First-principles data

Within PET-MAD-S 1.6 (machine-learned potential), P2Rh2Sr [#154] is found to have an energy of formation of -1.10 eV/atom.
CuLaPdZn [#160] was studied in PBEsol, where its energy of formation equals -0.46 eV/atom.
Within PBEsol, AgCdNaS2Se2Si [#1] is found to have an energy of formation of -0.59 eV/atom.
C15 HfV2 [#227] was studied in HSE06, where its energy of formation equals 0.11 eV/atom.